## rock-salt yttrium monocarbide
DFT-r2SCAN results
net spin moment: 0.00 Bohr magnetons per atom

## C2HCl5 (P21/c, No. 14)
r2SCAN+rVV10 results
net spin moment: 0.00 Bohr magnetons per atom